DFT results

1. bare (001) surface of C54-TiSi2, surface Ti atom (bonded to 8 Si, and to Cl and Mo of the adsorbate; level with the adsorbate-free surface's top heavy atom) beside intact adsorbed MoO2Cl2, 0.64 nm⁻² coverage: r²SCAN+rVV10 (remark: the thin slab distorts; the surface is metastable, as it has a lower form; partly dissociated, with a bond stretched by over 18%; at best metastable, as a reacted form is lower) shortest bond length Ti-Si 2.57 Å, longest bond length Ti-Si 2.86 Å, bond length Ti-Cl (to the adsorbate) 2.42 Å, bond length Ti-Mo (to the adsorbate) 3.05 Å